Simulation summary

With r2SCAN+rVV10, we obtain for OsSbTe (#14) an enthalpy of formation of -0.1 eV/atom.
With DFT-r2SCAN, we obtain for the PdPr2BaO5(101) surface (#127) an E_surf of 1.2 J m⁻².
Calculations on the Al31Co(211) surface (#221) (spin polarization neglected) with DFT-r2SCAN yield an E_surf of 1.1 J m⁻².
With DFT-r2SCAN, we obtain for Th2CN (#123) (spin polarization neglected) an enthalpy of formation of -1.1 eV/atom.